First-principles data

α-Zr in P63/mmc, (0001) surface, 12.8 Å film by LDA → work function φ 4.62 eV; vs measured: Zr (P63/mmc): work function 4.2 eV
Cr3HfN4 in Pm-3m, Nb on the Cr site (Nb_Cr), site fraction 1/12 by PBEsol (remark: not the ground state) → spin polarization near E_F 30.11 %, largest atomic spin magnetic moment 2.310 μ_B
AlGa4InN6(010) in Cm, 4.9 Å thin film by r2SCAN → theoretical lowest direct band-gap energy E_dir 1.588 eV
MoRe3S4Te4 in R3m, Bi substituting for Te (next to 3 Re), 1 in 8 by PBE (remark: doubtful: the average over energy may be far from the value at the Fermi level itself, and can even change the other way) → density of states N(E) averaged over approximately E_F ± 0.4 eV 0.291 states/eV per atom